DFT results

* Y3Ni in Pnma, (010) surface: the study of adsorption in HSE06 (starting from r2SCAN's structures) ΔE_H* (HSE06) -1.20 eV, HSE06 adsorption energy of CO -2.881 eV, ΔE_ads(H) − ΔE_ads(CO) (HSE06) 1.68 eV
* Hf2GaSb3 in P-4m2, (001) surface: the study of adsorption in HSE06 (starting from r2SCAN's structures) ΔE_H* (HSE06) -0.05 eV
* Cu2GeS2Te(0 1 0) surface in Imm2, orthorhombic: the study of adsorption in HSE06 (starting from r2SCAN+rVV10's structures) (remark: at this coverage) ΔE_H* (HSE06) 0.55 eV
* Ni2PrSi2(1 1 2) surface in I4/mmm, tetragonal: the study of adsorption in HSE06 (starting from r2SCAN's structures) ΔE_H* (HSE06) -0.581 eV
* Au2Lu2Sn(2 0 1) surface in P4/mbm, tetragonal: the study of adsorption in HSE06 (starting from r2SCAN's structures) ΔE_H* (HSE06) -0.47 eV, ΔE_N* (HSE06) -0.61 eV, HSE06 adsorption energy of H relative to that of N 0.14 eV
* AsO8Pr2V(1 0 0) surface in I-4m2, tetragonal: the study of adsorption in HSE06 (starting from r2SCAN's structures) ΔE_H* (HSE06) -0.24 eV
* Al5IrZr(1 1 2) surface in P4/mmm, tetragonal: the study of adsorption in HSE06 (starting from r2SCAN's structures) ΔE_H* (HSE06) -0.97 eV, ΔE_S* (HSE06) -2.255 eV, HSE06 adsorption energy of H relative to that of S 1.29 eV
* ZnO (zinc oxide), (10-10) slab: the study of adsorption in HSE06 (starting from r2SCAN's structures) (remark: at this coverage) ΔE_H* (HSE06) 0.32 eV
* GaPPd5(1 1 2) surface in P4/mmm, tetragonal: the study of adsorption in HSE06 (starting from r2SCAN's structures) ΔE_H* (HSE06) -0.75 eV
* Al3Hf2Ta2(10-10) surface in P6/mmm, hexagonal: the study of adsorption in HSE06 (starting from r2SCAN's structures) ΔE_H* (HSE06) -1.266 eV
* Ba2Ge5Zn3(1 0 3) surface in P-4m2, tetragonal: the study of adsorption in HSE06 (starting from r2SCAN's structures) (remark: on one of two sides that nearly tie) ΔE_H* (HSE06) -0.20 eV
* AlGd3O(1 0 0) surface in Pm-3m, cubic: the study of adsorption in HSE06 (starting from r2SCAN's structures) ΔE_H* (HSE06) -0.94 eV
* ScTi4N6 in C2/m, (10-1) surface: the study of adsorption in HSE06 (starting from r2SCAN's structures) ΔE_H* (HSE06) -0.46 eV, ΔE_Cl* (HSE06) -1.42 eV, HSE06 adsorption energy of H relative to that of Cl 0.96 eV
* SiTa3(1 1 0) surface in P4_2/n, tetragonal: the study of adsorption in HSE06 (starting from r2SCAN's structures) ΔE_H* (HSE06) -1.07 eV, ΔE_N* (HSE06) -1.77 eV, HSE06 adsorption energy of H relative to that of N 0.70 eV
* MgNi6Si4(20-21) surface in P-6m2, hexagonal: the study of adsorption in HSE06 (starting from r2SCAN's structures) (remark: on one of two sides that nearly tie) ΔE_H* (HSE06) -0.80 eV, ΔE_ads(H) − ΔE_ads(CO) (HSE06) 0.94 eV
* TiV3 in P4/nmm, (110) surface: the study of adsorption in HSE06 (starting from r2SCAN's structures) ΔE_H* (HSE06) -0.99 eV
* CoSc2Si2(1 0 -1) surface in C2/m, monoclinic: the study of adsorption in HSE06 (starting from r2SCAN's structures) ΔE_H* (HSE06) -1.155 eV
* BMo3(0 1 0) surface in Cmcm, orthorhombic: the study of adsorption in HSE06 (starting from r2SCAN's structures) ΔE_H* (HSE06) -1.298 eV
* Cd2GeS4(1 0 1) surface in I-42m, tetragonal: the study of adsorption in HSE06 (starting from r2SCAN's structures) ΔE_H* (HSE06) 1.06 eV
* C2Sm2Te(1 0 1) surface in C2/c, monoclinic: the study of adsorption in HSE06 (starting from r2SCAN's structures) ΔE_H* (HSE06) -0.02 eV
* GaLi2Ni(1 1 1) surface in F-43m, cubic: the study of adsorption in HSE06 (starting from r2SCAN's structures) ΔE_H* (HSE06) -0.57 eV, ΔE_S* (HSE06) -2.00 eV, HSE06 adsorption energy of H relative to that of S 1.43 eV
* Ag2Au4Sr(1 1 0) surface in I4/mmm, tetragonal: the study of adsorption in HSE06 (starting from r2SCAN's structures) ΔE_H* (HSE06) -0.06 eV, ΔE_Cl* (HSE06) -1.33 eV, HSE06 adsorption energy of H relative to that of Cl 1.27 eV
* BiTeTl3(0 0 1) surface in P4/nmm, tetragonal, slab: large: the study of adsorption in HSE06 (starting from r2SCAN's structures) ΔE_H* (HSE06) 0.21 eV
* Hf5ZrN6 in P3m1, (10-10) surface: the study of adsorption in HSE06 (starting from r2SCAN's structures) (remark: on one of two sides that nearly tie) ΔE_H* (HSE06) -0.91 eV, HSE06 adsorption energy of H relative to that of N 0.06 eV
* Ba3MgSb2O9 in P63/mmc, (11-20) surface: the study of adsorption in HSE06 (starting from r2SCAN's structures) (remark: at this coverage) ΔE_H* (HSE06) 0.35 eV
* Ti2N (dititanium nitride) in P4/nmm, tetragonal, (0 0 1) slab: the study of adsorption in HSE06 (starting from r2SCAN's structures) ΔE_H* (HSE06) -0.94 eV, HSE06 adsorption energy of OH -1.857 eV, ΔE_ads(H) − ΔE_ads(OH) (HSE06) 0.92 eV
* NaRb2SbSe4(1 1 0) surface in I-42m, tetragonal: the study of adsorption in HSE06 (starting from r2SCAN+rVV10's structures) ΔE_H* (HSE06) 0.72 eV
* anti-K2NiF4-type Bi2Ca4O(0 0 1) surface: the study of adsorption in HSE06 (starting from r2SCAN+rVV10's structures) (remark: at this coverage) ΔE_H* (HSE06) 1.17 eV
* ordered MgSe0.5S0.5(1 1 2) surface in P-4m2, tetragonal: the study of adsorption in HSE06 (starting from r2SCAN+rVV10's structures) ΔE_H* (HSE06) 1.97 eV
* Ag2GeHgS3Te(0 1 0) surface in Cm, monoclinic: the study of adsorption in HSE06 (starting from r2SCAN+rVV10's structures) ΔE_H* (HSE06) 0.66 eV
* P2S7 in P-1, (101) surface: the study of adsorption in HSE06 (starting from r2SCAN+rVV10's structures) ΔE_H* (HSE06) 0.91 eV
* TiV(1 0 0) surface in P2_1/m, monoclinic: the study of adsorption in HSE06 (starting from r2SCAN's structures) ΔE_H* (HSE06) -1.20 eV, HSE06 adsorption energy of OH -2.281 eV, ΔE_ads(H) − ΔE_ads(OH) (HSE06) 1.08 eV